Simulation summary

With r2SCAN+rVV10 with HSE06 band edges, we obtain for the CaCd<sub>2</sub>Sb<sub>2</sub>(01-11) [P-3m1]/MgO(100) [Fm-3m] heterojunction, coincidence cell 2 a valence band offset ΔE<sub>v</sub> (positive if lower in MgO) of 2.03 eV and a conduction band offset ΔE<sub>c</sub> (positive if lower in MgO) of -4.08 eV.